First-principles data

Task: estimate the DFT (PBEsol) result for the (010) surface of V3Cu (space group Cmmm) (7.8 Å film).
Answer: density of states within about 0.2 eV of the Fermi level 1.138 states/eV per atom